DFT results

Q: What does r2SCAN give for interstitial B in Zr2AlC MAX phase in P63/mmc?
A: The B binding energy (one added atom) is 0.51 eV, the effective volume of one added boron atom is -6.0 Å3 and the ΔM_tot of the cell on adding one B atom is 0.00 μB.

Task: estimate the RPBE result for NbRhSi in Pnma (remark: −1.91 eV on another face).
Answer: E_ads(O) from RPBE -1.254 eV